- RhZn2Ga (P4/mmm): r2SCAN+rVV10 electronic density of states near the Fermi level (within about 0.4 eV) 0.370 states/eV per atom
- Y6N5F (C2/m): HSE06 hybrid DFT electronic density of states near the Fermi level (within about 0.4 eV) 0.182 states/eV per atom
- Ba2CuZnO4 (P4/mmm), Al substituting for Cu, 1 in 4: r2SCAN+SOC electronic density of states near the Fermi level (within about 0.4 eV) 0.140 states/eV per atom
- Nb2W3Si3C8 (P3m1): r2SCAN meta-GGA (remark: doubtful: differences from other cells or methods may come from unequal k-meshes, smearings or other settings) electronic density of states near the Fermi level (within about 0.4 eV) 0.426 states/eV per atom
- Ru2Al3 (I4/mmm), gold at the ruthenium position (Au(Ru)), 1/18 substitution: GAM electronic density of states near the Fermi level (within about 0.4 eV) 0.296 states/eV per atom
- Ti3FeCoZn (I4/mmm): MS-PBEl electronic density of states near the Fermi level (within about 0.4 eV) 0.625 states/eV per atom, near-E_F spin polarization 33.41 %, maximum spin magnetic moment on a single atom 1.353 Bohr magnetons
- Fe15Ni (Pm-3m), chromium at the iron position (Cr(Fe)) (site 4 of 4), 1/30 substitution: r2SCAN meta-GGA (remark: doubtful) electronic density of states near the Fermi level (within about 0.4 eV) 0.591 states/eV per atom, near-E_F spin polarization -46.37 %, net spin magnetization integrated over the cell 74.58 Bohr magnetons, maximum spin magnetic moment on a single atom 2.971 Bohr magnetons
- Ta4Cr2C3 (P3m1), niobium at the tantalum position (Nb(Ta)) (site 4 of 4), 1/16 substitution: GGA-PBEsol electronic density of states near the Fermi level (within about 0.4 eV) 0.436 states/eV per atom
- Y8AsP3Te4 (R-3m): HSE12s electronic density of states near the Fermi level (within about 0.4 eV) 0.317 states/eV per atom
- TaMo2Si2C5 (P3m1), neutral missing carbon atom (v(C)) (site 4 of 5), supercell size: 40 atoms: r2SCAN meta-GGA electronic density of states near the Fermi level (within about 0.4 eV) 0.475 states/eV per atom
- Cr3Si-type V3Pt: r2SCAN meta-GGA electronic density of states near the Fermi level (within about 0.4 eV) 1.151 states/eV per atom
- FeCo6Al5 (C2/m), cadmium at the aluminum position (Cd(Al)) (site 3 of 3), 1/15 substitution: HSE06 hybrid DFT electronic density of states near the Fermi level (within about 0.4 eV) 0.380 states/eV per atom, near-E_F spin polarization -20.18 %, net spin magnetization integrated over the cell 24.65 Bohr magnetons, maximum spin magnetic moment on a single atom 3.261 Bohr magnetons
- TaCo2In (Fm-3m): DFT-LDA electronic density of states near the Fermi level (within about 0.4 eV) 0.778 states/eV per atom, near-E_F spin polarization -13.07 %, maximum spin magnetic moment on a single atom 0.813 Bohr magnetons
- Ca2RuIr3Si4 (P-4m2), neutral missing ruthenium atom (v(Ru)), supercell size: 40 atoms: r2SCAN meta-GGA electronic density of states near the Fermi level (within about 0.4 eV) 0.431 states/eV per atom
- Sr3ZnN (Pm-3m): SOGGA electronic density of states near the Fermi level (within about 0.4 eV) 0.769 states/eV per atom
- YbCuAl2 (C2/m), hafnium at the ytterbium position (Hf(Yb)) (20-fold site), 1/9 substitution: GGA-PBEsol (remark: doubtful: two programs disagree under PBEsol) electronic density of states near the Fermi level (within about 0.4 eV) 2.270 states/eV per atom
- Ti8Ir2Ga (C2/m): HSE06 hybrid DFT electronic density of states near the Fermi level (within about 0.4 eV) 0.592 states/eV per atom
- YPt6B2 (P6/mmm), neutral missing yttrium atom (v(Y)), supercell size: 54 atoms: DFT-LDA electronic density of states near the Fermi level (within about 0.4 eV) 0.312 states/eV per atom
- RuPt2 (I4/mmm), neutral hydrogen in an interstitial position (H(i)), supercell size: 27 atoms: HISS electronic density of states near the Fermi level (within about 0.4 eV) 0.787 states/eV per atom
- indium antimonide-IV (Cmcm): MS-PBEl electronic density of states near the Fermi level (within about 0.4 eV) 0.357 states/eV per atom
- SrPtCuGa2 (P4/nmm), zinc at the gallium position (Zn(Ga)) (5-fold site), 6.25% Zn substitution: TM electronic density of states near the Fermi level (within about 0.4 eV) 0.470 states/eV per atom
- Ti4ZnInN2 (P-6m2), neutral native titanium interstitial (Ti(i)), supercell size: 32 atoms: OFR2 electronic density of states near the Fermi level (within about 0.4 eV) 0.531 states/eV per atom
- Mg3CdTa4Cu16 (P-43m): GGA-PBEsol electronic density of states near the Fermi level (within about 0.4 eV) 0.668 states/eV per atom, ΔE_mix vs. F-43m MgTaCu4 and F-43m CdTaCu4 -2.717 meV atom⁻¹
- Mo6PtGa (Pm-3): optB88-vdW electronic density of states near the Fermi level (within about 0.4 eV) 0.724 states/eV per atom